Within r2SCAN+rVV10 on rescaled r2SCAN geometries, P(i) in Al (Fm-3m) (most stable configuration, 6 Al neighboring P, off-lattice host Al, P chemical potential from PH3 (reactant) and H2 (product)) (remark: not checked against measurements) is found to have an E_sol (no ZPE) of 2.49 eV and a ZPE-corrected solution energy (ZPE from r2SCAN) of 2.30 eV.
Within r2SCAN+rVV10//rev-vdW-DF2, the reaction Cu(P(CH3)3)(acac)* → Cu(acac)* + P(CH3)3* on Al-terminated θ-CuAl2(001) precovered with 2.7 CH3CH(CH2)CH3 per nm² (1.83 nm² cell, acac: acetylacetonate) (remark: the same calculation in rev-vdW-DF2 missed its lab check on clean surfaces' barriers; the saddle has no imaginary mode on a rigid slab; the surface itself rearranges; the search may have missed a lower arrangement of the layer; the clean surface's value is doubtful; further bonds break past the saddle) is found to have a transition-state destabilisation relative to the clean surface, both energies referenced to the gas (positive = less stable) of -0.02 eV.
Within r2SCAN on r2SCAN+rVV10 geometries, a C atom (bonded to O, and to Ga of the surface) of intact adsorbed CO on clean GaAs(110) slab (at a coverage of 0.74/nm²) (remark: less sure, as electrons probably drifted into a level that the hole pulls down) is found to have a Q_Bader of C (final state, incl. core-hole charge) of 0.47 e and a change in adsorbate Bader electron population from the ground state to the core-hole state (overestimates electron transfer) of 0.94.
a single Ta adatom on 1L-WS2 was studied in transition-state theory on r2SCAN+rVV10 (remark: this method missed its lab check on barriers; the adatom is metastable, as it's lower once it enters or rearranges the surface), where its Γ_hop per path in the easiest direction at 25 °C equals 9.0 s⁻¹, its Γ_hop per path in the easiest direction at 100 °C equals 2100 s⁻¹, its Γ_hop per path in the easiest direction at 250 °C equals 1.1e+06 s⁻¹ and its Γ_hop per path in the easiest direction at 400 °C equals 3.5e+07 s⁻¹.
The N(O)-Sn(In) associate in bixbyite In2O3 (defect charge +1, S = 1/2, In position (6 × O, d_avg = 2.18 Å), ~C1 point symmetry) was studied in HSE06 hybrid DFT, where its combined contribution of all indium atoms to the net spin magnetisation equals 0.00 electrons, its combined contribution of all nitrogen atoms to the net spin magnetisation equals 0.83 electrons, its combined contribution of all oxygen atoms to the net spin magnetisation equals 0.17 electrons and its combined contribution of all tin atoms to the net spin magnetisation equals -0.01 electrons.
Within HSE06 on r2SCAN+rVV10 geometries, the tetragonal (P42/nmc) phase of Hf0.5Zr0.5O2 with cation-site Sc on 3.12% of cation sites and anion-site F on 1.56% of anion sites (zero stress, one Zr16Hf15ScO63F special quasirandom structure (SQS)) (remark: not checked against measurements) is found to have a highest occupied level relative to that of the polar Pca2_1 phase, aligned at the anions of -0.15 eV and a CBM relative to the polar Pca21 phase's CBM, anion-aligned of 0.06 eV.
Within HSE06//r2SCAN+rVV10, initially bare tetragonal SrTiO3(001), SrO-ended, after adsorbing 9.9 HF per nm² (1.21 nm² cell) (remark: a rebuilt layer, which a real surface needn't reach) is found to have a shift of the vacuum level from the unmodified surface, relative to the potential deep in the slab of 2.58 eV.
The etch step *YCl + HCl(g) → *YCl-Cl + H (on 1 O) (HCl splitting its H-Cl bond; once the site has reacted with 1 HCl) on bare bixbyite Y2O3(111) slab (lateral cell size: 1.94 nm²) was studied in r2SCAN+rVV10, where its length of the newly formed Y–Cl bond in the product equals 2.75 Å.
Within transition-state theory on r2SCAN+rVV10, the reaction N2H4(g) + CH3* → N2H3* + CH4(g) (exchange with a surface group; the molecule's H atom bonds to the surface group's C atom, and the rest of the molecule stays on the surface) at a surface Ga atom on (0001) surface of GaN, hydrogen-terminated away from the reaction site (H adatoms at 0.75 per surface atom, one of them on an adjacent Ga, 1.05 nm² cell) (remark: not checked against measurements) is found to have a common logarithm of the barrier-crossing frequency per free site, in s⁻¹, from the gas at 1 Torr and 900 °C of 4.3, a common logarithm of the barrier-crossing frequency per free site, in s⁻¹, from the gas at 1 Torr and 1100 °C of 3.8, a log10 k (s⁻¹) for barrier crossing from the adsorbed state, 700 °C of 6.1, a log10 k (s⁻¹) for barrier crossing from the adsorbed state, 900 °C of 7.3 and a log10 k (s⁻¹) for barrier crossing from the adsorbed state, 1100 °C of 8.1.
the gas-phase silylation BBr3 + SiH2Cl2 → BBr2SiHCl2 + HBr was studied in r2SCAN-D4//ωB97X-D3(BJ) (remark: not checked against measurements), where its enthalpy of activation at 298 K (singlet pathway, from separated reactants) equals 129.5 kJ/mol.
Within r2SCAN-D4//ωB97X-D3(BJ), the gas-phase protolysis MoH2(EtCp)2 + CH3OH → MoH2(CH3O)(EtCp) + EtCpH (EtCpH: 1-ethylcyclopentadiene) (remark: the same calculation in ωB97M-V missed its lab check on activation energies; the saddle lies below the separated products; part of the path wasn't followed, so the barrier may be higher) is found to have an enthalpy of activation at 298 K (singlet pathway, from separated reactants) of 120.1 kJ/mol.
Within HSE06 hybrid DFT, an O vacancy with added NH near the interface of amorphous HfO2 on amorphous In2O3 (5.4 Å from interface 1 on the amorphous HfO2 side) (remark: one site in one model; the passivant doesn't stay bonded at the defect; its depth differs with its charge; this method missed its lab check) is found to have an isotropic 14N hyperfine parameter at the most spin-polarized atom in charge state +4 of 23.0 MHz.